TiBeGe [P63/mmc, hexagonal]; GGA-PBEsol; energy of formation -0.5 eV per atom
AlSCl [P213, cubic]; r²SCAN; energy of formation -1.5 eV per atom